First-principles data

Formula	Case	Functional	Remark	Hirshfeld spin moment of Nb [μB]	net spin moment [μB]
single Nb adatom on suspended graphene containing a divacancy with its 4 edge atoms alternately replaced by N and O	at the transition state for passing through	r²SCAN+rVV10	the spin state depends on the k-mesh	1.60	1.99
one Nb atom on free-standing monolayer GaSe with one Se vacancy in the upper face	at the transition state for passing through	r²SCAN+rVV10	the spin state depends on the k-mesh	3.06	4.8